Calculations on Sc$_{3}$SiC (Pm-3m) with DFT (r2SCAN) yield a bulk modulus B$_{0}$ of 114 GPa.
With r2SCAN+rVV10, we obtain for AgBaLaTe$_{3}$ (Cmcm) a bulk modulus B$_{0}$ of 37 GPa.
Calculations on Li$_{5}$OCl$_{3}$ (P4/nmm) (treated as non-magnetic) with DFT (r2SCAN) yield a bulk modulus B$_{0}$ of 41 GPa.
Calculations on GdOsB$_{2}$ (Pnma) with DFT-PBE yield a bulk modulus B$_{0}$ of 200 GPa.
With DFT (r2SCAN), we obtain for Sc$_{4}$Os$_{7}$As$_{6}$ (Im-3m) a bulk modulus B$_{0}$ of 208 GPa.
With DFT (r2SCAN), we obtain for ScVGe (I4/mmm) a bulk modulus B$_{0}$ of 119 GPa.
With DFT (r2SCAN), we obtain for magnesium metaborate (C2/c) a bulk modulus B$_{0}$ of 166 GPa.
With DFT (r2SCAN), we obtain for Ir$_{2}$Zn$_{3}$Sn (Cmcm) a bulk modulus B$_{0}$ of 98 GPa.
Calculations on LuCu$_{4}$Ag (F-43m) with DFT (r2SCAN) yield a bulk modulus B$_{0}$ of 126 GPa.
With DFT (r2SCAN), we obtain for URuSi (Pnma) (treated as non-magnetic) a bulk modulus B$_{0}$ of 192 GPa.
Calculations on LiYAs$_{2}$ (P2$_{1}$/m) (treated as non-magnetic) with DFT (r2SCAN) yield a bulk modulus B$_{0}$ of 68 GPa.
Calculations on BaAuP (P6$_{3}$/mmc) with DFT (r2SCAN) yield a bulk modulus B$_{0}$ of 64 GPa.